Simulation summary

When the (11-20) surface of YAlO3 (space group R-3c) (8.0 Å film) is calculated with DFT-PBE, the E_vac − E_VBM is 6.36 eV.
When a freestanding sheet of MoWS2Se2 (space group Cm) (layer count 2) is calculated with HSE06@PBE (remark: doubtful), the E_vac − E_VBM is 5.35 eV.
When the (010) surface of CsHClF (space group Ima2) (10.3 Å film) is calculated with LAK, the E_vac − E_VBM is 7.05 eV.
When the α-germanium(111) surface (13.1-Å-thick slab passivated with hydrogen) is calculated with DFT-PBEsol, the E_vac − E_VBM is 4.40 eV.
We ran PBE+D3(BJ) on the ordered Ca0.5Sr0.5F2(11-20) surface (space group R-3m) (film thickness 5.9 Å) and found that its E_vac − E_VBM is 5.91 eV.
We ran DFT (r2SCAN) on the ordered Ga0.2Al0.8Sb(100) surface (space group Imm2) (film thickness 8.7 Å) and found that its E_vac − E_VBM is 5.04 eV.
When the In3NPAs(11-20) surface (space group P3m1) (film thickness 6.0 Å) is calculated with DFT-PBE, the E_vac − E_VBM is 5.02 eV.
When the hafnium germanate(100) surface (space group Cmmm) (film thickness 9.9 Å) is calculated with HSE06@PBE, the E_vac − E_VBM is 8.95 eV.
We ran HSE06@PBE on the alpha-quartz silicon dioxide(0001) surface (space group P3_221) (film thickness 9.1 Å) and found that its E_vac − E_VBM is 9.76 eV. In the lab, SiO2 (amorphous) shows an ionisation energy of 9.4 eV.
When a freestanding sheet of SnTi2ZrS8 (space group Pm) (layer number N = 1) is calculated with DFT (LDA), the E_vac − E_VBM is 6.24 eV.
When the (10-10) surface of wurtzite AlP (space group P63mc) (6.7 Å film) is calculated with MS2, the E_vac − E_VBM is 6.04 eV.
When the Zn4SSe2Te(11-20) surface (space group P3m1) (film thickness 4.1 Å) is calculated with DFT-PBE, the E_vac − E_VBM is 5.94 eV.
We ran DFT (LDA) on the ordered Sn0.25Si0.25Ge0.5(11-20) surface (space group R3m) (4.2-Å-thick slab passivated with hydrogen) and found that its E_vac − E_VBM is 5.11 eV.
When the (010) face of arsenopyrite (iron sulfarsenide) (film thickness 11.2 Å) is calculated with hybrid DFT (HSE06) (remark: doubtful: the step to a band edge, which was taken from another method's bands, may not hold here), the E_vac − E_VBM is 5.15 eV.
When the rock-salt lead(II) telluride(001) surface (film thickness 6.4 Å) is calculated with LAK, the E_vac − E_VBM is 4.46 eV. In experiments on PbTe (Fm-3m), the ionisation energy is 5 eV (photoemission threshold).
When the Ga3PAsSb(11-20) surface (space group P3m1) (film thickness 8.1 Å) is calculated with MS2, the E_vac − E_VBM is 5.05 eV.
When a (110) film of CdSe (about 9 Å thick, with S for the outermost Se) is calculated with HSE06@PBE, the E_vac − E_VBM is 6.43 eV.
When the rock-salt magnesium selenide(110) surface (film thickness 7.8 Å) is calculated with DFT-PBEsol, the E_vac − E_VBM is 5.28 eV.
We ran r2SCAN+D4 on the Ga5NP3As(100) surface (space group Imm2) (film thickness 7.5 Å) and found that its E_vac − E_VBM is 5.13 eV.
When a freestanding sheet of ZrHfN2Cl2 (space group C2/m) (layer number N = 1) is calculated with PBE+D3(BJ), the E_vac − E_VBM is 6.67 eV.
When the BiPt2Y2Sb(11-20) surface (space group R3m) (film thickness 9.4 Å) is calculated with rVV10, the E_vac − E_VBM is 3.87 eV.
We ran DFT-PBEsol on the AlGa3P2As2(010) surface (space group Cm) (film thickness 3.9 Å) and found that its E_vac − E_VBM is 5.50 eV.
When a freestanding sheet of platinum(IV) selenide is calculated with DFT-PBE, the E_vac − E_VBM is 5.69 eV.
When the ordered Ga0.75Al0.25As(010) surface (space group Cm) (film thickness 8.1 Å) is calculated with SCAN, the E_vac − E_VBM is 5.51 eV.